orthorhombic Cs2 Te3 (Cmc2_1) | r²SCAN+rVV10, under hydrostatic pressure | bulk modulus under hydrostatic pressure: 14 GPa